Simulation summary

Formula  System  Theory  Remark  Result
Ru(cyclo-CH2CHCHCHCHCH)(CO)3* → Ru(CO)3* + cyclo-CH2CHCHCHCHCH* on Ru(10-11)  -  optB88-vdW//rev-vdW-DF2  this method puts whole depositions too far uphill; a ligand is bound by another atom than usual  reaction energy for separately adsorbed reactants and products -0.53 eV
Si2H6* dissociation into SiH3SiH2* + H* on the Rh(111) surface at an acac coverage of 1.9 nm⁻²  1.57 nm² cell, acac: acetylacetonate  rev-vdW-DF2  not checked against measurements; an adsorbed state may be short-lived; only a state on top of the layer, and a chemisorbed one may have been missed; it may split as it lands; a bond is so stretched that an adsorbate may be little more than its pieces  reaction energy for separately adsorbed reactants and products -4.12 eV
W native oxide, modeled as a-WO3 with 4.1 OH/nm²  reaction pyridine → C5H5N(H)* (in which the surface's O-H bond parts, with what it took from the surface in brackets), simulation cell cross-section 1.46 nm²  optB88-vdW//r²SCAN+rVV10  not checked against measurements; one patch of a glass that a learned potential made  final-state energy with products adsorbed, relative to reactants at infinite separation -1.47 eV
amorphous Si3N4 with 4.3 NH2 and 4.3 NH per nm²  reaction [C4H10N]H* + RuO4 → [C4H10N]ORuO2(OH)* at a full inhibitor layer of butylamine (bound by BuNH2 → C4H11N*; 1.7 per nm²), 1.16 nm² cell  rev-vdW-DF2//r²SCAN+rVV10  not checked against measurements; its edge-sharing tetrahedra may be unusually reactive; one patch of a glass that a learned potential made; the slab has a lower form  final-state energy with products adsorbed, relative to reactants at infinite separation -1.82 eV
loss of one H atom from adsorbed CH3OH to the Al/Co-terminated CoAl(110) surface, leaving CH2OH* and H*  -  RPBE//rev-vdW-DF2  not checked against measurements  reaction energy for separately adsorbed reactants and products -0.09 eV
bare Mo(110)  reaction MoOF4 → MoF4* + O* at a full inhibitor layer of butanethiol (bound by BuSH → C4H9S* + ½ H2; 5.9 per nm²), less one molecule per cell,, 1.54 nm² cell  r²SCAN+rVV10  not checked against measurements; the inhibitors move aside, over an unknown barrier  final-state energy with products adsorbed, relative to reactants at infinite separation -3.42 eV
a-HfO2 with an OH site density of 6.7 sites/nm²  reaction O-H* + Ru(EtCp)2 → O-Ru(EtCp)* + EtCpH (Ru(EtCp)2 = bis(ethylcyclopentadienyl)ruthenium) at a full inhibitor layer of trimethoxy(propyl)silane (bound by Si(nPr)(OMe)3 + H* → SiC5H13O2* + CH4O; 2.5 per nm²), less one molecule per cell,, simulation cell cross-section 1.19 nm²  rev-vdW-DF2//r²SCAN+rVV10  not checked against measurements; a surface atom is drawn up, over an unknown barrier; one patch of a glass that a learned potential made; the separated products may be too high  ΔE_r for non-interacting reactants going to non-interacting products 2.96 eV
amorphous SiO2 surface bearing 4.1 OH groups per nm²  reaction O-H* + O-AlCl2* → (O)2AlCl* + HCl (later ligand exchange; following O-H* + AlCl3 → O-AlCl2* + HCl; the grafted Al is bonded to one O and one OH of the surface), periodic surface cell, 1.45 nm²  RPBE//r²SCAN+rVV10  not checked against measurements; one patch of a glass that a learned potential made; other bonds change too  overall reaction energy, products separated 1.41 eV; reaction energy, final state = products on the surface before desorption 0.93 eV; desorption energy of the gas-phase product 0.48 eV
ScCl2* + H* → ScCl* + HCl* on Al3Sc(111) (Al/Sc termination)  -  optB88-vdW//rev-vdW-DF2  this method puts whole depositions too far uphill  reaction energy for separately adsorbed reactants and products 2.76 eV
Ir(111): H2* → 2 H*  -  optB88-vdW//rev-vdW-DF2  not checked against measurements  reaction energy for separately adsorbed reactants and products -0.88 eV
reaction Cu(P(CH3)3)(acac)* → Cu(P(CH3)3)* + acac* on Al-terminated θ-CuAl2(001)  acac: acetylacetonate  rev-vdW-DF2  this method puts whole depositions too far uphill; a bond is so stretched that an adsorbate may be little more than its pieces; the surface itself rearranges  reaction energy for separately adsorbed reactants and products -0.69 eV
reaction Ni(CH2CHCH2)(Cp)* → Ni(Cp)* + CH2CHCH2* on Al/Ni-terminated NiAl(110)  -  RPBE//rev-vdW-DF2  this method puts whole depositions too far uphill  reaction energy for separately adsorbed reactants and products -0.71 eV
reaction between adsorbed CpTiCl3 and adsorbed AlH2 to form adsorbed CpTiCl2 and AlH2Cl on γ-TiAl(110) with Al termination  -  r²SCAN+rVV10//rev-vdW-DF2  this method puts whole depositions too far uphill; the energy of spin polarization is rev-vdW-DF2's; a bond is so stretched that an adsorbate may be little more than its pieces; the slab's lower magnetic state isn't used  reaction energy for separately adsorbed reactants and products -1.45 eV
otherwise bare Ge(001)-(2×1) strained −1.5% in plane  reaction PH2* → PH* + H* (decomposition of an adsorbed fragment; the group's H moves to a surface Ge atom that is two bonds from its site, and its P atom bonds to a surface Ge atom that is two bonds from its site) at the two atoms of one dimer (Ge-PH2 and Ge-H), periodic surface cell, 2.48 nm²  r²SCAN+rVV10  not checked against measurements; a state with two lone dangling bonds may have a lower, spin-polarized form  reaction energy (negative = exothermic) 0.41 eV
splitting of chemisorbed AlH2I into adsorbed AlHI and a hydrogen adatom on Al-terminated Al3Ti(110)  -  rev-vdW-DF2  this method puts whole depositions too far uphill  reaction energy for separately adsorbed reactants and products 0.06 eV
Si(100)-(2×1), with one H on each dimer atom  reaction Ru(PhEt)(Et-chd) → Ru(PhEt)* + Et-chd (Ru(PhEt)(Et-chd) = (1-ethyl-1,4-cyclohexadiene)(ethylbenzene)ruthenium), 1.18 nm² cell  ωB97M-V//r²SCAN+rVV10  not checked against measurements; other bonds change too  ΔE_r for non-interacting reactants going to non-interacting products -0.77 eV